| crystal | system | functional | remark | ¹⁷O quadrupole coupling constant (C_Q) [MHz] |
|---|---|---|---|---|
| InGaZnO<sub>4</sub> in the amorphous phase | O atom (bonded to 2 Ga and 1 Zn at 1.80 to 2.06 Å), melt-quench model no. 2, without defects | r2SCAN with semicore states | such values missed their lab check; a learned potential made the glass | 5.60 |